We ran DFT (LDA) on tetragonal AlZn$_2$Mo [P4/mmm, #123] and found that its lowest optical phonon frequency at Γ (imaginary shown as negative) is 166.7 1/cm.

When L21 GaNi$_2$Ta (in the unit cell of HfNi$_2$Ga) is calculated with LDA+SOC, the electronic density of states near the Fermi level (within about 0.2 eV) is 0.594 states/eV per atom, the average Fermi velocity is 3.475 10⁵ m/s and the maximum local spin moment is 0.000 Bohr magnetons.

When monoclinic Au$_2$Mg$_2$Cs$_2$SeS$_3$ [Cm, #8] is calculated with DFT-r2SCAN, the static relative permittivity is 9.

When tetragonal CuIr$_4$ [I4/m, #87] is calculated with DFT-PBEsol, the elastic stiffness coefficient c$_{33}$ is 524.7 GPa, the elastic stiffness coefficient c$_{44}$ is 212.2 GPa, the Voigt-Reuss-Hill Poisson ratio ν$_{VRH}$ is 0.278, the longitudinal sound velocity v$_l$ (polycrystalline) is 5.311 km s⁻¹, the transverse acoustic velocity v$_T$ in polycrystalline form is 2.945 km s⁻¹ and the θ$_D$^el is 409.2 K.

When trigonal Ca$_2$SrAs$_2$ [P-3m1, #164] ((0001)-plane biaxial strain: +2.4%) is calculated with DFT-PBEsol, the static relative permittivity is 15.

We ran DFT-PBEsol on rhombohedral IrCsSe$_2$ [R3m, #160] (remark: doubtful) and found that its mean high-frequency relative permittivity is 10.83, its average lattice thermal conductivity at room temperature is 6.880 W/mK, its 300 K lattice thermal conductivity (LTC) transverse to the c axis is 9.226 W/mK, its lattice thermal conductivity κ$_L$ along c at room temperature is 2.188 W/mK, its isotropic average of the lattice thermal conductivity tensor at room temperature in the absence of isotopic disorder is 7.068 W/mK and its mean long-wavelength refractive index is 3.291.

When FeC2N2S2 [C2/m] (+1.5% uniaxial strain along [100], other dimensions held) is calculated with r²SCAN+rVV10 (remark: not the ground state; without LO-TO splitting), the highest Γ-point phonon frequency is 2149 1/cm.

When cubic Y$_2$CaO$_4$ [Fd-3m, #227] is calculated with DFT-r2SCAN, the mean high-frequency relative permittivity is 3.474, the mean long-wavelength refractive index is 1.864 and the Δn (n$_e$ − n$_o$) is 0.000.

When trigonal AuAl [P-3m1, #164] ((2,2) superlattice) is calculated with WC, the electronic density of states near the Fermi level (within about 0.4 eV) is 0.365 states/eV per atom.

When hexagonal Hf$_2$S (dihafnium sulfide) [P6$_3$/mmc, #194] (-1.2% axial strain in the [11-20] direction) is calculated with DFT-PBEsol, the lowest optical phonon frequency at Γ (imaginary shown as negative) is 73.76 1/cm.

We ran DFT-r2SCAN on KAg2SbSe4 [I-42m] (+0.5% biaxial strain in the (100) plane) and found that its calculated minimum direct band gap is 0.896 eV.

When SrSi2 [P63/mmc] is calculated with PET-OMat-S (machine-learned potential), the bulk elastic modulus is 52 GPa. Measurements on SrSi2 (SrSi2 type, P4332) find a bulk modulus of 50.3 GPa.